Computed values

compound & space group & system & method & distance from the Sb atom to its nearest neighbour, P (charge +2) [Å] & displacement of the Sb atom from the lattice site (charge +2) [Å] & distance from the Sb atom to its nearest neighbour, P (charge +1) [Å] & displacement of the Sb atom from the lattice site (charge +1) [Å] & distance from the Sb atom to its nearest neighbour, P (charge 0) [Å] & displacement of the Sb atom from the lattice site (charge 0) [Å] \\
\hline
InAlP$_{2}$ & P-4m2 & antimony at the indium position & DD-RSH-CAM & 2.50 & 0.02 & 2.58 & 0.01 & 2.64 & 0.03 \\